We ran r2SCAN on In₂SnTe(102) (space group I-42d, #122) and found that its surface energy is 0.42 J/m². When Ir₂PdGe (space group I4/mcm, #140) is calculated with r2SCAN, the magnetic moment is 0.00 μB per atom.